DFT results

According to DFT (r2SCAN), an O atom (bonded to 3 In and 1 Zn; 3.58 Å from the defect) at interstitial H (charge -1; as a hydroxyl; nearest metals Zn at 2.3 Å, Zn at 2.6 Å, Zn at 2.6 Å, Zn at 2.6 Å and Zn at 2.7 Å) in amorphous indium-zinc oxide (1:2 In:Zn) (remark: such values missed their lab check; a learned potential made the glass; it may ionize in a larger cell; metals trap two of the electrons, and in HSE06 such forms are almost never as stable as charge +1) has a quadrupole coupling C_Q of ¹⁷O of 1.63 MHz and a field-gradient asymmetry η of 0.14.